Relaxed structures from a DFT study of Y on Ga's site at the threading screw (c-type) dislocation in GaN (P63mc)

They can include metastable forms and reference structures, such as a clean host or a free molecule. Learned potentials proposed many of the starting structures, and made any amorphous part.

The defect in the dipole's cell (Ga335N336Y), relaxed in r2SCAN:
672
Lattice="17.5781 -19.2567 2.5678 20.6375 19.2567 -2.5087 0 0 10.3674" pbc="T T T"
N 15.397 13.27 -1.389
N 16.974 10.524 -1.34
N 23.314 10.563 -1.3
N 24.897 13.328 -1.288
N 20.141 10.552 -1.241
N 18.551 13.312 -1.185
N 21.724 13.324 -1.156
N 23.296 16.093 -0.986
Ga 13.749 8.694 -0.924
Ga 26.522 8.729 -0.882
N 20.126 16.085 -0.939
Ga 15.352 11.435 -0.801
Ga 15.343 5.947 -0.662
Ga 24.92 5.99 -0.673
Ga 16.943 8.696 -0.685
Ga 23.329 8.729 -0.664
Ga 24.926 11.476 -0.728
Ga 20.135 8.717 -0.597
Ga 18.537 11.458 -0.617
Ga 21.732 11.47 -0.594
Ga 16.936 14.208 -0.571
Ga 18.54 5.962 -0.51
Ga 21.73 5.98 -0.511
Ga 20.13 14.213 -0.455
Ga 23.323 14.221 -0.505
Ga 16.949 3.213 -0.33
Ga 20.138 3.226 -0.279
Ga 23.318 3.247 -0.343
N 4.249 3.239 -0.25
Ga 18.53 16.958 -0.228
Ga 21.71 16.964 -0.218
Ga 12.195 0.461 0.018
Ga 15.38 0.467 -0.011
Ga 18.56 0.472 0.001
Ga 21.726 0.487 0.009
Ga 24.863 0.518 -0.012
N 32.804 3.21 0.025
N 7.495 3.228 0.056
N 9.262 0.387 0.233
Ga 2.634 2.287 0.236
Ga 23.337 -2.263 0.374
Ga 5.828 2.285 0.353
Ga 34.458 2.263 0.404
Ga 13.821 -2.283 0.48
N 9.052 5.946 0.496
N 31.228 5.963 0.491
Ga 26.466 -2.269 0.569
Ga 31.242 2.275 0.705
N 29.562 3.209 0.674
N 10.621 8.7 0.685
N 29.657 8.731 0.743
Ga 24.964 -5.033 0.755
N 8.947 -3.147 0.777
N 10.738 3.211 0.803
N 7.43 -5.926 0.922
Ga 12.242 -5.023 0.909
Ga 10.632 -2.244 0.938
Ga 9.05 2.383 0.87
Ga 7.394 5.029 0.869
Ga 32.874 5.024 0.87
N 28.062 5.969 0.939
N 12.221 5.941 0.966
N 13.793 8.694 1.032
Ga 10.65 -7.77 1.145
Ga 28.106 -5.031 1.141
N 31.486 -3.233 1.148
Ga 8.986 7.776 1.141
N 26.485 8.734 1.073
N 15.393 11.438 1.153
N 24.9 11.497 1.227
N 5.815 -3.165 1.318
Y 29.644 -1.997 1.331
N 26.466 3.2 1.342
Ga 29.708 5.028 1.334
N 15.371 5.918 1.295
N 24.895 5.966 1.281
N 16.964 8.685 1.269
N 23.311 8.725 1.29
N 18.554 11.464 1.337
Ga 29.737 -7.793 1.428
Ga 9.063 -4.985 1.365
N 13.798 3.135 1.434
Ga 10.582 5.021 1.385
N 18.55 5.933 1.445
N 21.726 5.951 1.443
N 20.137 8.708 1.357
N 21.725 11.481 1.359
N 16.981 14.227 1.384
N 23.31 14.253 1.449
Ga 7.478 -7.77 1.502
N 34.544 -3.165 1.533
Ga 12.164 7.783 1.529
N 20.14 14.237 1.499
N 16.968 3.165 1.627
N 23.321 3.189 1.614
Ga 28.114 7.807 1.553
Ga 13.758 10.533 1.639
Ga 31.35 -5.052 1.681
N 7.162 -0.373 1.664
N 28.228 0.398 1.748
N 20.147 3.18 1.677
Ga 26.523 10.568 1.72
N 18.558 16.997 1.725
N 21.718 17.002 1.737
Ga 5.877 -5.031 1.787
N 4.164 -0.391 1.809
Ga 26.519 5.073 1.823
Ga 15.346 7.78 1.835
Ga 15.373 13.256 1.838
Ga 7.397 -2.254 1.89
N 1.024 -0.409 1.861
N 32.856 -0.355 1.903
N 36.068 -0.407 1.936
N 15.41 0.394 1.945
Ga 28.085 2.329 1.861
Ga 13.75 5.025 1.863
Ga 24.927 7.818 1.852
Ga 16.952 10.524 1.891
Ga 23.333 10.562 1.93
Ga 24.93 13.318 1.94
N 12.248 0.288 1.973
N 18.583 0.419 1.957
N 21.767 0.428 1.967
N 24.966 0.423 1.952
Ga 18.544 7.79 1.996
Ga 21.736 7.807 2.002
Ga 20.14 10.547 1.989
Ga 18.544 13.287 2.044
Ga 12.228 2.218 2.05
Ga 16.948 5.041 2.094
Ga 23.332 5.065 2.085
Ga 21.735 13.302 2.073
Ga 4.252 -2.28 2.191
Ga 32.916 -2.301 2.169
N 29.604 0.013 2.209
N 2.622 2.35 2.191
Ga 20.142 5.052 2.161
Ga 23.326 16.056 2.242
N 15.396 -16.029 2.32
N 18.611 -16.023 2.257
N 17.013 -2.337 2.274
N 20.205 -2.325 2.255
N 23.413 -2.318 2.334
Ga 8.805 0.343 2.308
Ga 15.378 2.287 2.314
Ga 24.926 2.323 2.285
N 5.806 2.378 2.303
Ga 20.134 16.041 2.289
N 13.834 -2.362 2.431
Ga 18.559 2.3 2.394
Ga 21.744 2.311 2.394
N 34.454 2.353 2.364
N 17.003 -13.289 2.509
N 20.213 -13.285 2.511
N 18.612 -5.071 2.479
N 21.812 -5.063 2.521
N 18.609 -10.549 2.605
N 17.011 -7.813 2.628
N 20.213 -7.807 2.61
N 15.417 -5.081 2.582
N 26.674 -2.323 2.561
Ga 2.603 0.461 2.594
Ga 5.718 0.473 2.586
N 13.792 -13.291 2.666
N 23.425 -13.292 2.687
N 15.405 -10.552 2.688
N 21.816 -10.547 2.678
N 23.415 -7.802 2.742
N 25.014 -5.048 2.713
Ga 17.001 -0.453 2.696
Ga 20.177 -0.445 2.697
Ga 23.363 -0.43 2.725
Ga 34.484 0.447 2.705
Ga 37.659 0.454 2.677
N 31.271 2.535 2.683
Ga 17.017 -16.974 2.812
N 13.812 -7.816 2.797
Ga 13.843 -0.46 2.75
Ga 26.56 -0.421 2.75
Ga 31.403 0.665 2.767
N 8.965 2.269 2.826
N 7.423 5.058 2.822
N 32.868 5.118 2.823
N 25.016 -10.556 2.907
N 12.2 -10.539 2.918
N 12.231 -5.091 2.861
N 10.678 -2.423 2.897
N 26.604 -7.804 3.019
Ga 18.613 -3.202 2.972
Ga 21.802 -3.19 3.005
Ga 4.204 3.211 2.977
Ga 15.42 -14.226 3.137
Ga 18.609 -14.221 3.064
Ga 21.794 -14.222 3.146
N 10.61 -7.771 3.102
N 28.211 -5.052 3.117
Ga 15.441 -3.211 3.064
Ga 10.716 -0.536 3.105
N 9.033 7.763 3.099
Ga 17.018 -11.471 3.24
Ga 20.203 -11.466 3.238
Ga 17.027 -5.961 3.2
Ga 20.209 -5.952 3.174
Ga 25.019 -3.166 3.165
Ga 15.431 -8.719 3.343
Ga 18.615 -8.712 3.253
Ga 21.798 -8.707 3.314
Ga 23.394 -5.941 3.293
N 9.01 -4.992 3.325
Ga 7.378 3.178 3.269
Ga 32.919 3.251 3.264
N 10.628 4.968 3.347
N 29.634 5.055 3.292
Ga 13.83 -11.467 3.395
Ga 23.385 -11.47 3.396
N 29.789 -7.803 3.385
Ga 13.853 -5.974 3.384
Ga 12.301 -3.241 3.363
Ga 24.976 -8.714 3.524
N 7.434 -7.754 3.459
N 29.97 -2.421 3.528
N 12.206 7.748 3.487
N 28.068 7.803 3.51
Ga 12.239 -8.704 3.575
Ga 26.563 -5.952 3.577
N 31.425 -5.076 3.636
N 13.795 10.522 3.595
Ga 10.651 -11.466 3.692
Ga 10.655 -5.934 3.728
N 5.845 -4.981 3.745
Ga 28.25 -3.238 3.723
Ga 8.98 5.923 3.72
Ga 31.296 5.958 3.716
N 26.488 10.567 3.676
N 7.429 -2.172 3.849
N 27.968 2.283 3.808
N 13.797 4.983 3.821
N 26.461 5.054 3.778
N 15.379 7.76 3.79
N 24.895 7.808 3.806
N 16.97 10.531 3.844
N 15.388 13.296 3.791
Ga 9.064 -8.694 3.907
Ga 28.153 -8.717 3.854
Ga 29.646 3.231 3.897
N 18.555 7.778 3.949
Ga 10.574 8.695 3.912
N 20.14 10.552 3.943
N 23.313 10.564 3.884
N 24.896 13.329 3.896
Ga 29.762 -5.973 4.008
Ga 9.079 -3.166 3.981
N 12.241 2.175 3.995
Ga 10.565 3.136 3.996
N 16.967 5.011 4.048
N 23.304 5.043 4.038
N 21.725 7.796 3.955
Ga 29.703 8.725 3.97
N 18.549 13.312 3.999
N 21.723 13.324 4.027
Ga 7.479 -5.93 4.149
N 33.003 -2.257 4.121
N 4.257 -2.233 4.147
N 20.139 5.028 4.114
Ga 29.758 -0.639 4.172
N 24.874 2.288 4.236
Ga 12.154 5.929 4.193
Ga 28.107 5.981 4.17
N 20.12 16.083 4.245
N 23.295 16.092 4.198
N 15.382 2.246 4.268
N 18.557 2.265 4.348
N 21.725 2.277 4.347
Ga 13.751 8.694 4.26
Ga 26.521 8.732 4.302
Ga 31.401 -3.291 4.412
Ga 15.349 11.448 4.38
Ga 5.897 -3.177 4.543
N 2.647 0.501 4.546
N 5.849 0.534 4.518
Ga 15.344 5.947 4.522
Ga 24.918 5.993 4.512
Ga 16.942 8.7 4.498
Ga 23.328 8.73 4.52
Ga 24.925 11.478 4.456
N 37.679 0.494 4.631
Ga 26.504 3.266 4.574
Ga 20.135 8.717 4.587
Ga 18.537 11.458 4.567
Ga 21.731 11.47 4.59
Ga 16.937 14.205 4.618
N 13.774 -0.509 4.706
N 16.974 -0.491 4.65
N 20.154 -0.482 4.651
N 23.308 -0.476 4.677
N 26.391 -0.479 4.704
N 31.347 0.461 4.697
N 34.51 0.491 4.659
Ga 13.742 3.198 4.657
Ga 18.54 5.963 4.673
Ga 21.73 5.98 4.673
Ga 20.129 14.211 4.73
Ga 23.322 14.221 4.679
N 17.012 -16.915 4.768
Ga 34.535 -3.231 4.753
Ga 23.321 3.247 4.841
N 18.596 -3.227 4.927
Ga 7.506 -0.405 4.902
Ga 27.992 0.519 4.925
N 4.25 3.238 4.934
Ga 16.951 3.212 4.854
Ga 20.14 3.226 4.905
N 18.608 -14.174 5.018
N 15.39 -3.232 5.02
N 21.8 -3.224 4.96
Ga 4.26 -0.45 5.043
Ga 18.522 16.953 4.955
Ga 21.707 16.963 4.966
N 15.412 -14.175 5.092
N 21.802 -14.169 5.099
N 20.211 -5.964 5.128
N 25.014 -3.22 5.124
Ga 1.061 -0.462 5.089
Ga 32.915 -0.498 5.099
N 10.463 -0.407 5.086
N 17.009 -11.44 5.194
N 20.21 -11.439 5.191
N 18.611 -8.703 5.206
N 17.005 -5.965 5.154
Ga 36.096 -0.474 5.159
Ga 12.196 0.461 5.201
Ga 15.382 0.467 5.173
Ga 18.563 0.471 5.185
Ga 21.731 0.484 5.194
Ga 24.871 0.518 5.174
N 7.495 3.227 5.24
N 32.832 3.229 5.221
N 23.41 -11.453 5.35
N 13.812 -11.427 5.349
N 15.407 -8.699 5.297
N 21.815 -8.706 5.268
N 13.796 -5.961 5.34
N 23.419 -5.966 5.25
N 12.165 -3.206 5.327
N 9.262 0.387 5.417
Ga 2.635 2.287 5.419
Ga 15.429 -16.055 5.545
Ga 18.607 -16.049 5.485
N 12.2 -8.697 5.531
N 25.014 -8.725 5.48
N 26.616 -5.971 5.533
Ga 17.004 -2.284 5.503
Ga 20.191 -2.279 5.481
Ga 23.378 -2.266 5.548
Ga 5.829 2.284 5.537
N 10.61 -11.454 5.648
Ga 34.473 2.264 5.59
Ga 17.019 -13.299 5.738
Ga 20.197 -13.295 5.74
N 10.59 -5.933 5.688
Ga 18.611 -5.034 5.708
N 28.243 -3.19 5.672
Ga 13.823 -2.283 5.663
N 9.052 5.944 5.679
N 31.236 5.967 5.675
Ga 18.611 -10.543 5.836
N 28.202 -8.733 5.811
Ga 20.206 -7.787 5.84
Ga 15.426 -5.037 5.812
Ga 21.798 -5.031 5.75
Ga 26.554 -2.243 5.78
N 29.597 3.206 5.85
Ga 13.85 -13.279 5.895
Ga 23.378 -13.305 5.914
Ga 15.431 -10.538 5.919
Ga 21.795 -10.544 5.907
N 9.02 -8.696 5.863
Ga 17.021 -7.788 5.859
Ga 24.981 -5.024 5.943
Ga 31.273 2.244 5.85
N 10.62 8.695 5.868
N 29.658 8.731 5.927
Ga 13.834 -7.788 6.027
Ga 23.391 -7.789 5.97
N 29.807 -5.966 5.964
N 8.947 -3.146 5.961
N 10.738 3.21 5.987
Ga 24.978 -10.56 6.134
Ga 12.242 -10.538 6.145
N 7.43 -5.924 6.106
Ga 12.243 -5.022 6.092
Ga 10.633 -2.243 6.121
Ga 9.05 2.382 6.053
Ga 7.394 5.028 6.052
Ga 32.881 5.028 6.054
N 12.221 5.94 6.149
N 28.07 5.963 6.125
Ga 26.566 -7.796 6.244
N 13.794 8.691 6.216
Ga 10.651 -7.768 6.329
Ga 28.151 -5.04 6.334
Ga 8.985 7.773 6.324
N 26.487 8.731 6.257
N 15.394 11.433 6.332
N 31.385 -3.168 6.355
N 24.9 11.496 6.411
Ga 9.063 -4.983 6.548
N 5.814 -3.165 6.502
N 26.499 3.174 6.532
Ga 29.718 5.019 6.511
N 15.371 5.917 6.478
N 24.904 5.956 6.466
N 16.965 8.683 6.452
N 20.138 8.707 6.541
N 23.314 8.722 6.474
N 18.554 11.464 6.521
N 21.726 11.48 6.543
Ga 29.743 -7.797 6.617
N 13.798 3.135 6.618
Ga 10.582 5.02 6.569
N 18.551 5.932 6.628
N 21.729 5.949 6.627
N 16.977 14.225 6.572
N 23.31 14.252 6.633
Ga 7.478 -7.769 6.686
N 34.528 -3.174 6.71
Ga 29.727 -2.237 6.716
Ga 12.164 7.782 6.712
Ga 28.117 7.803 6.736
N 20.139 14.237 6.683
N 7.162 -0.372 6.847
N 16.969 3.165 6.811
N 23.329 3.186 6.798
Ga 13.758 10.529 6.822
Ga 31.332 -5.048 6.86
N 28.221 0.357 6.902
N 20.15 3.18 6.86
Ga 26.524 10.566 6.904
N 18.552 16.995 6.907
N 21.716 17.002 6.92
Ga 5.877 -5.031 6.971
N 1.027 -0.41 7.045
N 4.165 -0.392 6.993
Ga 28.134 2.296 7.035
Ga 13.751 5.025 7.047
Ga 26.531 5.058 7.005
Ga 15.347 7.779 7.019
Ga 24.931 7.812 7.035
Ga 15.374 13.244 7.028
Ga 7.397 -2.253 7.074
N 32.904 -0.381 7.068
N 36.076 -0.413 7.119
N 15.41 0.394 7.128
N 18.583 0.419 7.14
N 24.966 0.417 7.137
Ga 16.953 10.521 7.075
Ga 23.334 10.56 7.113
Ga 24.93 13.318 7.124
N 29.525 -0.293 7.196
N 12.248 0.288 7.157
N 21.766 0.428 7.15
Ga 12.228 2.218 7.234
Ga 18.545 7.789 7.18
Ga 21.738 7.806 7.186
Ga 20.14 10.546 7.173
Ga 18.544 13.286 7.229
Ga 32.916 -2.299 7.346
Ga 16.948 5.04 7.278
Ga 20.143 5.051 7.345
Ga 23.336 5.062 7.269
Ga 21.734 13.302 7.257
N 18.614 -16.022 7.44
Ga 4.25 -2.28 7.375
N 20.199 -2.325 7.436
N 2.621 2.349 7.375
Ga 23.324 16.057 7.425
N 15.406 -16.025 7.503
N 17.011 -2.336 7.457
N 23.395 -2.322 7.507
Ga 8.805 0.343 7.492
Ga 15.378 2.287 7.497
Ga 24.936 2.316 7.466
N 5.806 2.378 7.486
Ga 20.131 16.041 7.472
N 13.834 -2.362 7.615
Ga 18.56 2.3 7.577
Ga 21.747 2.31 7.577
N 34.453 2.339 7.55
N 17.006 -13.287 7.692
N 20.214 -13.286 7.694
N 18.611 -5.071 7.662
N 21.808 -5.066 7.705
N 26.613 -2.338 7.749
N 18.61 -10.549 7.789
N 17.011 -7.812 7.812
N 20.211 -7.809 7.793
N 15.417 -5.08 7.766
Ga 2.604 0.46 7.778
Ga 5.718 0.473 7.769
N 31.247 2.408 7.847
N 13.799 -13.283 7.852
N 23.425 -13.295 7.871
N 15.407 -10.549 7.873
N 21.815 -10.55 7.861
N 23.411 -7.808 7.925
N 25.006 -5.061 7.899
Ga 13.843 -0.46 7.934
Ga 17.001 -0.453 7.88
Ga 20.175 -0.445 7.881
Ga 23.359 -0.434 7.905
Ga 26.56 -0.428 7.936
Ga 34.501 0.438 7.894
Ga 31.433 0.544 7.905
Ga 37.662 0.452 7.862
Ga 17.022 -16.974 7.996
N 13.812 -7.815 7.981
N 12.231 -5.091 8.044
N 8.965 2.268 8.009
N 7.422 5.056 8.006
N 32.852 5.079 8.009
N 25.014 -10.562 8.089
N 12.202 -10.536 8.102
N 10.678 -2.422 8.081
Ga 18.61 -14.221 8.248
N 26.596 -7.821 8.198
Ga 15.44 -3.21 8.248
Ga 18.609 -3.202 8.155
Ga 21.789 -3.192 8.186
Ga 4.203 3.21 8.161
Ga 15.424 -14.225 8.32
Ga 21.794 -14.223 8.33
N 10.61 -7.771 8.286
N 28.199 -5.117 8.271
Ga 24.969 -3.178 8.347
Ga 10.716 -0.536 8.289
N 9.031 7.76 8.282
Ga 17.019 -11.47 8.424
Ga 20.202 -11.467 8.421
Ga 18.614 -8.713 8.437
Ga 17.026 -5.961 8.384
Ga 20.205 -5.954 8.358
Ga 32.883 3.202 8.429
Ga 15.432 -8.717 8.528
Ga 21.795 -8.711 8.498
Ga 23.386 -5.95 8.478
N 9.01 -4.991 8.509
Ga 12.3 -3.241 8.547
Ga 7.378 3.177 8.453
N 10.627 4.967 8.531
N 29.636 5.027 8.474
Ga 13.832 -11.465 8.581
Ga 23.382 -11.474 8.579
N 7.434 -7.755 8.643
N 29.788 -7.81 8.574
Ga 13.852 -5.974 8.568
Ga 24.97 -8.724 8.708
N 29.9 -2.503 8.712
N 12.205 7.746 8.67
N 28.07 7.795 8.693
Ga 12.24 -8.703 8.759
Ga 26.551 -5.976 8.766
N 31.421 -5.104 8.807
Ga 28.119 -3.286 8.813
N 13.792 10.522 8.778
Ga 10.653 -11.466 8.875
Ga 10.655 -5.933 8.912
N 5.845 -4.981 8.929
Ga 8.979 5.921 8.904
Ga 31.291 5.945 8.9
N 26.489 10.564 8.859
Ga 28.15 -8.722 9.037
N 7.429 -2.172 9.033
N 27.959 2.246 8.996
N 13.796 4.983 9.005
N 26.462 5.044 8.959
N 15.378 7.76 8.974
N 24.897 7.804 8.989
Ga 9.064 -8.694 9.09
Ga 29.664 -0.663 9.142
Ga 29.628 3.207 9.09
N 18.556 7.776 9.132
N 21.726 7.796 9.139
Ga 10.573 8.692 9.096
Ga 29.746 -5.978 9.201
Ga 9.079 -3.165 9.165
N 12.241 2.175 9.179
Ga 10.564 3.135 9.18
N 16.966 5.011 9.232
N 23.304 5.041 9.222
Ga 29.703 8.72 9.154
Ga 7.478 -5.93 9.333
N 33 -2.263 9.287
N 4.256 -2.233 9.331
N 20.139 5.027 9.298
N 24.868 2.284 9.417
Ga 12.154 5.928 9.377
Ga 28.107 5.972 9.352
N 15.381 2.246 9.451
N 18.555 2.266 9.531
N 21.723 2.278 9.53
Ga 31.424 -3.333 9.578
Ga 5.897 -3.176 9.726
N 2.644 0.501 9.73
N 5.848 0.534 9.702
N 16.972 -0.491 9.834
N 20.149 -0.481 9.835
N 31.269 0.354 9.849
N 34.486 0.481 9.849
N 37.671 0.492 9.816
Ga 13.741 3.198 9.84
Ga 26.498 3.256 9.754
Ga 34.528 -3.23 9.944
N 13.773 -0.51 9.89
N 23.3 -0.477 9.858
N 26.388 -0.478 9.899
N 17.01 -16.918 9.953
N 18.587 -3.228 10.11
N 21.774 -3.226 10.142
Ga 7.505 -0.405 10.086
Ga 28.003 0.501 10.135
N 18.605 -14.176 10.202
N 15.387 -3.233 10.204
Ga 4.258 -0.45 10.226
N 15.407 -14.181 10.276
N 21.8 -14.17 10.283
N 17.001 -5.968 10.338
N 20.204 -5.968 10.312
N 24.93 -3.233 10.302
Ga 1.057 -0.462 10.274
Ga 32.887 -0.509 10.291
Ga 36.085 -0.476 10.346
N 10.462 -0.407 10.27
N 17.006 -11.443 10.378
N 20.207 -11.441 10.374
N 18.607 -8.705 10.39
N 23.403 -5.976 10.433
N 23.406 -11.458 10.533
N 13.805 -11.442 10.535
N 15.404 -8.705 10.481
N 21.809 -8.71 10.452
N 13.794 -5.964 10.524
N 12.164 -3.207 10.511
Ga 15.424 -16.059 10.73
Ga 18.605 -16.051 10.669
N 12.198 -8.702 10.715
N 25.004 -8.738 10.663
N 26.585 -6.006 10.721
N 28.018 -3.296 10.696
Ga 16.999 -2.284 10.687
Ga 20.176 -2.278 10.667
N 10.608 -11.465 10.833
Ga 17.015 -13.302 10.922
Ga 20.195 -13.297 10.924
N 10.59 -5.935 10.872
Ga 18.606 -5.036 10.892
Ga 21.788 -5.033 10.933
Ga 18.608 -10.545 11.019
N 9.02 -8.7 11.046
N 28.197 -8.738 10.995
Ga 17.018 -7.791 11.043
Ga 20.202 -7.79 11.024
Ga 15.423 -5.038 10.996
Ga 13.837 -13.299 11.077
Ga 23.376 -13.308 11.098
Ga 15.426 -10.545 11.102
Ga 21.792 -10.547 11.091
Ga 13.832 -7.791 11.211
Ga 23.385 -7.795 11.154
N 29.784 -5.954 11.159
Ga 24.974 -10.567 11.318
Ga 12.239 -10.545 11.329
Ga 26.555 -7.811 11.43
